[r2SCAN+rVV10] R-3m PdCoO2(0001) on P63/mcm Ti5Si3(10-10), fit 2: ideal work of separation = 5.89 J/m², minimum distance across the interface d_min = 2.32 Å, CPD = 0.811 eV
[r2SCAN+rVV10] BiOCl(001) (P4/nmm) grown on CdCN₂(11-20) (R-3m), lattice match 3: ideal work of separation = 0.270 J/m², minimum distance across the interface d_min = 3.00 Å, interfacial dipole energy = -0.287 eV